Relaxed structures from a DFT study of interstitial Be at the Ga core of the 90° Shockley partial in GaSb (F-43m)

They can include metastable forms and reference structures, such as a clean host or a free molecule. Learned potentials proposed many of the starting structures, and made any amorphous part.

The defect in the dipole's cell (BeGa288Sb288, charge +1, net moment 1 μB), relaxed in r2SCAN:
577
Lattice="21.2393 -21.3152 0.0118 23.7565 21.3152 -0.032 0 0 17.3492" pbc="T T T"
Sb 22.116 -18.203 0.016
Ga 24.587 -17.299 0.022
Sb 16.973 -14.642 0.009
Sb 24.485 -14.646 0.015
Ga 19.479 -13.749 0.014
Ga 26.947 -13.707 0.015
Sb 11.881 -11.108 0.018
Sb 19.444 -11.086 0.009
Sb 26.92 -11.07 0.006
Ga 21.953 -10.203 0.009
Sb 29.431 -7.566 -0.001
Sb 21.987 -7.544 0.007
Ga 9.3 -6.658 0.016
Ga 16.981 -6.651 -0.003
Ga 24.495 -6.653 0.006
Ga 31.921 -6.698 0.018
Sb 31.965 -4.051 0.016
Sb 9.2 -3.988 0.024
Sb 24.616 -3.993 0.006
Ga 4.141 -3.106 0.018
Ga 19.657 -3.107 -0.002
Ga 27.132 -3.1 0.005
Sb 20.003 -0.459 -0.002
Ga 1.22 0.454 0.036
Ga 22.53 0.458 -0.002
Sb 22.864 3.104 0.001
Sb 38.348 3.054 -0.003
Sb 8.263 3.156 0
Sb 15.562 3.306 -0.001
Ga 25.393 4.006 0.005
Ga 40.841 4.012 -0.013
Ga 18.055 4.087 0.009
Sb 33.098 6.598 0.012
Sb 18.083 6.712 0.007
Sb 25.506 6.664 0.002
Ga 28.03 7.539 0.006
Ga 35.629 7.51 -0.01
Ga 13.144 7.585 -0.012
Ga 20.57 7.581 -0.001
Sb 13.129 10.206 -0.009
Sb 20.582 10.223 -0.001
Sb 28.064 10.205 -0.001
Ga 15.622 11.047 0.016
Ga 23.07 11.114 -0.008
Ga 30.581 11.082 0.01
Sb 15.593 13.674 0.044
Sb 23.025 13.768 -0.013
Sb 30.549 13.754 -0.006
Ga 18.059 14.581 -0.024
Ga 25.516 14.656 -0.013
Sb 25.405 17.313 -0.022
Ga 20.407 18.185 -0.027
Sb 3.763 -0.45 0.106
Ga 8.492 0.499 0.08
Ga 14.877 0.771 0.141
Ga 33.079 3.905 0.051
Ga 34.469 -3.269 0.154
Sb 34.991 -0.687 0.607
Ga 12.459 0.682 1.516
Sb 37.605 -0.659 1.919
Sb 13.233 -3.91 2.028
Ga 13.167 -6.602 2.1
Ga 38.015 -3.267 2.15
Ga 15.832 -3.032 2.113
Sb 16.258 -0.375 2.123
Ga 26.307 0.449 2.127
Ga 18.809 0.468 2.144
Ga 42.511 0.471 2.137
Sb 11.871 3.224 2.099
Ga 14.319 4.166 2.145
Ga 9.414 7.603 2.122
Sb 21.652 17.289 2.143
Ga 24.118 18.195 2.145
Sb 18.385 -18.193 2.177
Ga 20.871 -17.289 2.186
Sb 20.751 -14.637 2.18
Sb 28.187 -14.604 2.167
Ga 15.657 -13.801 2.179
Ga 23.242 -13.748 2.181
Sb 15.654 -11.112 2.171
Sb 23.203 -11.094 2.175
Sb 30.63 -11.088 2.157
Ga 33.126 -10.265 2.169
Ga 10.62 -10.188 2.192
Ga 18.175 -10.209 2.18
Ga 25.692 -10.194 2.179
Sb 33.112 -7.644 2.174
Sb 10.626 -7.489 2.183
Sb 18.214 -7.533 2.182
Sb 25.721 -7.544 2.174
Ga 35.599 -6.833 2.248
Ga 20.744 -6.656 2.177
Ga 28.218 -6.665 2.168
Sb 5.449 -3.973 2.194
Sb 20.868 -3.993 2.181
Sb 28.322 -4.011 2.173
Ga 23.4 -3.094 2.173
Ga 30.822 -3.14 2.199
Ga 7.954 -3.034 2.231
Sb 31.129 -0.484 2.164
Sb 23.739 -0.446 2.16
Sb 4.593 3.105 2.177
Sb 19.163 3.111 2.178
Sb 26.647 3.098 2.16
Ga 36.935 3.855 2.159
Ga 21.666 4.007 2.172
Ga 29.222 3.953 2.174
Ga 7.017 4.079 2.153
Sb 29.299 6.63 2.165
Sb 36.888 6.564 2.153
Sb 21.771 6.662 2.168
Sb 14.356 6.773 2.179
Ga 31.844 7.489 2.201
Ga 16.858 7.572 2.178
Ga 24.272 7.562 2.169
Sb 16.859 10.201 2.187
Sb 24.308 10.221 2.165
Sb 31.866 10.185 2.176
Ga 19.337 11.094 2.168
Ga 26.813 11.112 2.165
Sb 19.291 13.738 2.162
Sb 26.786 13.776 2.159
Ga 21.765 14.638 2.156
Ga 29.293 14.674 2.166
Sb 23.773 20.853 2.159
Sb 35.587 -4.217 2.319
Ga 5.07 0.462 2.255
Sb 34.296 3.016 2.265
Sb 7.67 -0.364 2.425
Ga 33.612 0.44 2.536
Sb 12.692 -0.43 3.948
Ga 12.042 -3.038 4.23
Sb 41.238 -0.464 4.246
Ga 38.662 0.445 4.189
Sb 16.971 -14.654 4.343
Ga 19.48 -13.759 4.347
Sb 19.448 -11.097 4.342
Sb 26.911 -11.108 4.345
Ga 14.393 -10.177 4.331
Ga 21.957 -10.212 4.344
Ga 29.392 -10.236 4.333
Sb 21.993 -7.553 4.34
Sb 29.391 -7.606 4.341
Sb 14.411 -7.481 4.308
Ga 31.883 -6.802 4.341
Ga 24.497 -6.653 4.342
Ga 16.949 -6.598 4.335
Sb 24.618 -3.999 4.337
Sb 17.034 -3.914 4.338
Ga 19.613 -3.08 4.336
Ga 27.129 -3.108 4.344
Sb 27.43 -0.46 4.332
Ga 1.243 0.462 4.329
Ga 22.493 0.456 4.332
Sb 15.45 3.132 4.293
Sb 22.874 3.102 4.334
Sb 38.316 3.09 4.315
Sb 8.197 3.236 4.348
Ga 17.946 4.003 4.339
Ga 25.407 3.999 4.33
Ga 40.838 4 4.308
Ga 10.649 4.142 4.319
Sb 18.046 6.651 4.343
Sb 25.52 6.665 4.329
Sb 10.66 6.76 4.277
Ga 20.538 7.541 4.335
Ga 35.628 7.493 4.332
Ga 13.134 7.62 4.347
Ga 28.045 7.553 4.328
Sb 13.123 10.238 4.344
Sb 20.566 10.19 4.331
Sb 28.088 10.227 4.326
Ga 23.053 11.095 4.332
Ga 30.61 11.129 4.334
Sb 23.012 13.75 4.326
Sb 30.613 13.82 4.327
Ga 18.055 14.602 4.339
Ga 25.501 14.641 4.324
Sb 25.383 17.296 4.316
Ga 20.41 18.201 4.308
Sb 22.127 -18.2 4.352
Ga 24.599 -17.296 4.361
Sb 24.482 -14.649 4.35
Ga 26.955 -13.751 4.353
Sb 11.882 -11.12 4.354
Ga 9.378 -6.525 4.359
Sb 31.906 -4.187 4.353
Sb 39.218 -4.069 4.351
Sb 9.388 -3.81 4.363
Ga 4.109 -3.119 4.352
Sb 3.753 -0.459 4.355
Sb 19.919 -0.429 4.369
Ga 29.951 0.401 4.358
Ga 15.172 0.475 4.37
Sb 30.44 3.043 4.369
Sb 33.094 6.577 4.398
Ga 15.627 11.043 4.365
Sb 15.604 13.665 4.396
Ga 34.353 -3.296 4.473
Ga 33.055 3.878 4.451
Ga 8.775 0.671 4.696
Sb 33.94 -0.722 4.899
Ga 11.046 0.663 5.708
Sb 31.288 -0.582 6.405
Sb 37.7 -0.503 6.432
Ga 42.493 0.454 6.423
Sb 11.836 3.131 6.416
Sb 18.363 -18.205 6.514
Ga 20.859 -17.305 6.522
Sb 20.742 -14.647 6.521
Sb 28.188 -14.605 6.535
Ga 15.699 -13.754 6.51
Ga 23.237 -13.761 6.523
Sb 15.673 -11.081 6.496
Sb 23.195 -11.105 6.518
Sb 30.636 -11.095 6.5
Ga 10.621 -10.185 6.521
Ga 18.189 -10.191 6.502
Ga 25.685 -10.208 6.513
Ga 33.121 -10.235 6.524
Sb 25.707 -7.559 6.514
Sb 33.11 -7.613 6.529
Sb 10.63 -7.486 6.522
Sb 18.221 -7.523 6.49
Ga 20.748 -6.653 6.5
Ga 28.204 -6.692 6.516
Ga 13.162 -6.57 6.492
Sb 5.421 -4.011 6.508
Sb 20.869 -3.995 6.491
Sb 28.287 -4.046 6.519
Sb 13.212 -3.874 6.486
Ga 30.762 -3.159 6.485
Ga 37.967 -3.166 6.502
Ga 7.909 -3.057 6.515
Ga 23.398 -3.098 6.498
Ga 15.805 -3.011 6.541
Sb 23.714 -0.449 6.491
Ga 26.234 0.465 6.489
Sb 4.59 3.116 6.521
Sb 19.136 3.094 6.507
Sb 26.623 3.108 6.507
Ga 14.311 4.031 6.478
Ga 21.649 3.991 6.498
Ga 29.18 3.996 6.506
Ga 37.024 3.971 6.52
Ga 7.028 4.079 6.541
Sb 36.948 6.642 6.499
Sb 14.338 6.672 6.49
Sb 21.765 6.65 6.501
Sb 29.281 6.661 6.506
Ga 16.829 7.537 6.512
Ga 24.27 7.545 6.498
Ga 31.82 7.529 6.534
Ga 9.425 7.589 6.468
Sb 16.849 10.174 6.53
Sb 24.304 10.204 6.497
Sb 31.859 10.212 6.511
Ga 19.333 11.065 6.5
Ga 26.809 11.091 6.496
Sb 19.3 13.709 6.494
Sb 26.773 13.753 6.49
Ga 21.764 14.645 6.492
Ga 29.277 14.643 6.49
Sb 21.657 17.302 6.482
Ga 24.127 18.207 6.485
Sb 23.803 20.869 6.467
Ga 35.599 -6.793 6.572
Sb 35.57 -4.169 6.622
Sb 7.328 -0.439 6.611
Ga 4.849 0.456 6.56
Ga 18.676 0.456 6.565
Sb 34.509 3.033 6.616
Sb 16.074 -0.351 6.707
Ga 35.249 0.455 6.854
Sb 11.06 -0.432 8.199
Ga 30.005 0.428 8.537
Sb 14.441 -7.522 8.638
Sb 39.21 -4.098 8.647
Ga 11.7 -3.024 8.553
Sb 27.442 -0.458 8.642
Sb 41.392 -0.469 8.632
Ga 38.909 0.431 8.562
Ga 10.68 4.093 8.591
Sb 10.659 6.714 8.628
Sb 22.124 -18.204 8.695
Ga 24.598 -17.303 8.7
Sb 16.972 -14.641 8.684
Sb 24.492 -14.649 8.694
Ga 19.478 -13.746 8.687
Ga 26.957 -13.716 8.693
Sb 11.878 -11.109 8.693
Sb 19.439 -11.082 8.68
Sb 26.923 -11.077 8.686
Ga 14.399 -10.204 8.667
Ga 21.948 -10.203 8.681
Ga 29.42 -10.225 8.681
Sb 29.431 -7.578 8.684
Sb 21.976 -7.544 8.679
Ga 24.483 -6.654 8.678
Ga 31.915 -6.694 8.691
Ga 9.297 -6.639 8.69
Ga 16.977 -6.648 8.668
Sb 31.949 -4.051 8.68
Sb 9.205 -3.973 8.691
Sb 17.098 -3.985 8.659
Sb 24.594 -3.998 8.677
Ga 4.142 -3.108 8.691
Ga 19.651 -3.109 8.669
Ga 27.101 -3.099 8.671
Sb 20.004 -0.462 8.658
Ga 8.597 0.432 8.745
Ga 1.228 0.453 8.71
Ga 22.519 0.457 8.654
Sb 8.27 3.106 8.67
Sb 22.862 3.102 8.671
Sb 30.445 3.068 8.656
Sb 38.348 3.056 8.673
Sb 15.532 3.24 8.673
Ga 33.052 3.879 8.727
Ga 25.39 4.004 8.673
Ga 40.841 4.014 8.662
Ga 18.013 4.064 8.674
Sb 33.093 6.58 8.688
Sb 18.077 6.693 8.678
Sb 25.506 6.662 8.673
Ga 28.028 7.542 8.678
Ga 35.62 7.506 8.663
Ga 13.139 7.572 8.653
Ga 20.563 7.57 8.671
Sb 13.129 10.195 8.659
Sb 20.58 10.214 8.673
Sb 28.063 10.206 8.672
Ga 15.615 11.054 8.696
Ga 23.067 11.108 8.665
Ga 30.581 11.085 8.683
Sb 15.586 13.686 8.731
Sb 23.024 13.763 8.66
Sb 30.551 13.756 8.667
Ga 18.056 14.579 8.654
Ga 25.515 14.653 8.66
Sb 25.407 17.31 8.653
Ga 20.405 18.182 8.654
Ga 34.449 -3.267 8.832
Sb 3.768 -0.452 8.773
Ga 14.957 0.681 8.98
Sb 34.94 -0.684 9.294
Ga 12.673 0.647 9.976
Sb 37.585 -0.648 10.577
Sb 13.224 -3.868 10.674
Sb 11.919 3.128 10.704
Sb 28.2 -14.626 10.848
Sb 15.648 -11.114 10.844
Sb 23.198 -11.095 10.847
Sb 30.643 -11.134 10.846
Ga 33.127 -10.275 10.834
Sb 33.112 -7.655 10.838
Sb 25.712 -7.547 10.846
Ga 28.208 -6.67 10.84
Ga 13.167 -6.562 10.768
Sb 28.296 -4.016 10.837
Ga 37.998 -3.255 10.826
Ga 23.382 -3.097 10.846
Ga 15.852 -3.047 10.807
Sb 31.045 -0.485 10.782
Sb 23.682 -0.447 10.844
Ga 26.218 0.461 10.803
Ga 42.521 0.472 10.813
Sb 19.165 3.105 10.841
Sb 26.631 3.102 10.837
Ga 36.925 3.846 10.832
Ga 21.662 4.005 10.843
Ga 29.204 3.969 10.841
Ga 7.043 4.055 10.809
Ga 14.313 4.166 10.805
Sb 29.293 6.643 10.844
Sb 36.88 6.557 10.825
Sb 21.774 6.659 10.84
Sb 14.365 6.77 10.842
Ga 9.443 7.542 10.819
Ga 16.863 7.572 10.846
Ga 24.273 7.561 10.841
Sb 24.309 10.22 10.837
Sb 31.868 10.189 10.848
Ga 19.339 11.093 10.842
Ga 26.813 11.112 10.838
Sb 19.294 13.736 10.837
Sb 26.785 13.774 10.832
Ga 21.768 14.636 10.83
Ga 29.292 14.671 10.838
Sb 21.656 17.287 10.819
Ga 24.122 18.193 10.82
Sb 23.78 20.851 10.832
Sb 18.387 -18.194 10.851
Ga 20.873 -17.288 10.858
Sb 20.749 -14.636 10.852
Ga 15.651 -13.804 10.852
Ga 23.24 -13.748 10.853
Ga 10.62 -10.177 10.865
Ga 18.17 -10.211 10.853
Ga 25.687 -10.196 10.851
Sb 10.631 -7.476 10.852
Sb 18.206 -7.536 10.856
Ga 35.588 -6.809 10.937
Ga 20.734 -6.66 10.851
Sb 5.448 -3.979 10.868
Sb 20.855 -3.998 10.855
Ga 30.791 -3.144 10.854
Ga 7.954 -3.047 10.902
Sb 16.417 -0.43 10.877
Ga 5.064 0.456 10.925
Ga 18.91 0.453 10.86
Sb 34.277 2.993 10.947
Sb 4.605 3.1 10.861
Ga 31.841 7.491 10.87
Sb 16.863 10.199 10.857
Sb 35.558 -4.182 11.019
Sb 7.654 -0.382 11.066
Ga 33.508 0.428 11.221
Sb 12.694 -0.4 12.515
Ga 38.661 0.443 12.847
Ga 12.061 -2.995 12.895
Sb 41.237 -0.465 12.913
Ga 29.866 0.434 12.934
Sb 15.462 3.121 12.946
Ga 10.713 3.995 12.918
Sb 22.126 -18.2 13.026
Ga 24.597 -17.296 13.03
Sb 16.968 -14.655 13.015
Sb 24.478 -14.65 13.023
Ga 19.477 -13.76 13.019
Ga 26.952 -13.757 13.017
Sb 11.88 -11.119 13.025
Sb 19.444 -11.098 13.015
Sb 26.907 -11.115 13.014
Ga 29.391 -10.254 13.001
Ga 14.39 -10.173 13.002
Ga 21.952 -10.213 13.016
Sb 21.986 -7.555 13.013
Sb 29.381 -7.624 13.006
Sb 14.409 -7.476 12.973
Ga 31.879 -6.843 13.006
Ga 24.489 -6.655 13.013
Ga 16.953 -6.614 13.023
Ga 9.383 -6.52 13.03
Sb 31.872 -4.23 12.997
Sb 39.215 -4.066 13.018
Sb 24.604 -4.001 13.009
Sb 17.043 -3.937 13.027
Sb 9.403 -3.803 13.032
Ga 4.111 -3.124 13.024
Ga 19.62 -3.09 13.023
Ga 27.112 -3.108 13.005
Sb 3.747 -0.465 13.026
Sb 27.369 -0.454 12.991
Ga 1.24 0.462 13.004
Ga 15.173 0.452 13.016
Ga 22.522 0.46 13.047
Sb 22.876 3.107 13.011
Sb 30.429 3.054 13.034
Sb 38.318 3.087 12.984
Sb 8.212 3.222 13.042
Ga 17.953 3.999 13.001
Ga 25.404 4.01 13.005
Ga 40.837 4 12.978
Sb 18.053 6.648 13.009
Sb 10.699 6.655 12.983
Sb 25.52 6.673 13.007
Ga 20.543 7.54 13.006
Ga 35.626 7.493 13.005
Ga 13.139 7.62 13.002
Ga 28.043 7.563 13.005
Sb 13.118 10.235 13.013
Sb 20.569 10.19 13.004
Sb 28.088 10.235 13.003
Ga 15.626 11.036 13.033
Ga 23.056 11.094 13.006
Ga 30.612 11.133 13.006
Sb 23.014 13.748 13
Sb 30.617 13.824 12.999
Ga 18.055 14.603 13.011
Ga 25.503 14.638 12.998
Sb 25.385 17.294 12.991
Ga 20.41 18.2 12.979
Sb 19.979 -0.443 13.085
Ga 33.054 3.883 13.125
Sb 33.09 6.581 13.071
Sb 15.605 13.66 13.066
Ga 34.286 -3.293 13.184
Ga 8.654 0.647 13.363
Sb 33.79 -0.698 13.682
Ga 10.997 0.593 14.274
Sb 31.163 -0.668 14.951
Sb 13.219 -3.882 15.142
Sb 37.678 -0.501 15.082
Ga 42.488 0.455 15.093
Ga 14.409 4.115 15.129
Ga 9.432 7.57 15.127
Sb 23.799 20.87 15.14
Sb 18.359 -18.205 15.185
Ga 20.853 -17.305 15.193
Sb 20.737 -14.649 15.193
Sb 28.186 -14.594 15.204
Ga 15.701 -13.752 15.183
Ga 23.23 -13.762 15.194
Sb 15.674 -11.08 15.167
Sb 23.189 -11.107 15.189
Sb 30.639 -11.109 15.165
Ga 10.622 -10.188 15.194
Ga 18.192 -10.198 15.182
Ga 25.678 -10.214 15.181
Ga 33.121 -10.242 15.198
Sb 25.698 -7.567 15.183
Sb 33.109 -7.62 15.202
Sb 10.631 -7.489 15.193
Sb 18.228 -7.534 15.174
Ga 35.6 -6.802 15.237
Ga 20.753 -6.658 15.181
Ga 28.194 -6.709 15.179
Ga 13.166 -6.582 15.164
Sb 28.256 -4.066 15.181
Sb 5.419 -4.016 15.185
Sb 20.878 -4 15.176
Ga 30.748 -3.268 15.153
Ga 37.961 -3.165 15.166
Ga 7.917 -3.087 15.183
Ga 23.408 -3.099 15.182
Ga 15.808 -3.025 15.222
Sb 23.743 -0.451 15.197
Ga 4.818 0.461 15.234
Ga 18.715 0.474 15.243
Ga 26.259 0.472 15.186
Sb 4.587 3.121 15.193
Sb 11.957 3.079 15.21
Sb 19.145 3.109 15.179
Sb 26.621 3.116 15.183
Ga 21.66 3.999 15.175
Ga 29.175 3.997 15.177
Ga 37.037 3.976 15.191
Ga 7.021 4.095 15.214
Sb 36.95 6.647 15.171
Sb 14.356 6.733 15.159
Sb 21.768 6.657 15.178
Sb 29.282 6.663 15.181
Ga 31.819 7.535 15.207
Ga 16.857 7.553 15.179
Ga 24.272 7.55 15.176
Sb 16.861 10.184 15.197
Sb 24.306 10.209 15.174
Sb 31.858 10.216 15.184
Ga 19.342 11.074 15.172
Ga 26.81 11.094 15.173
Sb 19.305 13.716 15.165
Sb 26.773 13.755 15.167
Ga 21.769 14.648 15.165
Ga 29.278 14.638 15.163
Sb 21.66 17.303 15.153
Ga 24.128 18.208 15.158
Sb 35.567 -4.175 15.289
Sb 7.291 -0.468 15.308
Sb 16.106 -0.355 15.335
Sb 34.518 3.05 15.288
Ga 35.235 0.47 15.551
Be 12.715 1.034 16.475
Sb 10.943 -0.549 16.9
Ga 38.89 0.421 17.229
Ga 14.404 -10.209 17.341
Ga 29.415 -10.21 17.335
Sb 14.445 -7.529 17.311
Sb 39.213 -4.096 17.31
Sb 17.102 -3.985 17.338
Ga 11.737 -3.139 17.255
Sb 27.555 -0.459 17.286
Sb 41.382 -0.467 17.298
Ga 30.149 0.439 17.257
Sb 30.477 3.085 17.316
Ga 10.682 4.125 17.301
Sb 10.658 6.742 17.303
